Simulation summary

BEEF-vdW on rev-vdW-DF2 geometries gives an ordered monolayer of the carboxylic acid C9H18O2 (R-COOH → RCOO* + H*, R = octyl, H* on a surface anion) on bare anatase TiO2(101) (2.58 molecules per nm², 1 per cell) (remark: this kind of calculation missed its lab check; such changes were mostly too negative) a coating-induced work function change Δφ from the vacuum level shift under flat-band conditions of -1.28 eV. ωB97M-V without VV10//ωB97X-D3(BJ) predicts that gaseous ZrF3(OH) (name: trifluoro(hydroxo)zirconium) has a μ of 2.66 D. HSE06 on r²SCAN geometries predicts that a Zn atom (neighbours O at 1.92, 1.99 and 2.14 Å; H at 1.66 Å; nearest metal Ga at 2.94 Å; 1.66 Å from the defect) at an O vacancy holding two H (charge 0; as two H on metals; the missing O was bonded to 3 In and 1 Zn; nearest metals Zn at 1.9 Å, In at 2.2 Å, In at 2.2 Å, In at 2.3 Å and Ga at 3.1 Å) in amorphous InGaZnO4 (cooled at 3 K/ps) (remark: such values missed their lab check; a learned potential made the glass) has a zinc-67 quadrupolar coupling C_Q of 19.3 MHz and a quadrupolar asymmetry of 0.27. DLPNO-CCSD(T)/CBS//B3LYP-D4 plus ωB97M-V/SMD solvation predicts that hydrolysis of the Ge–O bond of Ge(OH)3-OSiH3 (a cluster model of SiGe oxide) in aqueous solution (3 additional explicit water molecules, pure water, associative mechanism) (remark: this method missed its lab check) has a relative Gibbs energy of the pre-reactive complex (25 °C, separated reactants as zero) of 16.9 kJ mol⁻¹, a Gibbs free energy of the first transition state (Ge-O bond formation) relative to the separated reactants at 25 °C of 33.1 kJ mol⁻¹, a relative free energy ΔG of the adduct IM1 at 25 °C (separated reactants taken as zero) of 40.2 kJ mol⁻¹, a relative Gibbs energy of the adduct INT2 (25 °C, separated reactants as zero) of 72.1 kJ mol⁻¹, a Gibbs energy of the third reaction intermediate (adduct) minus the summed Gibbs energies of the individual reactants at 25 °C of 58.0 kJ mol⁻¹ and a Gibbs free energy change from the separated reactants to the product complex at 25 °C of 26.6 kJ mol⁻¹.